First-principles data

At the revPBE level, L10 platinum manganese (remark: in its own antiferromagnetic order) shows a net magnetic moment μ of 0.0 Bohr magnetons per atom.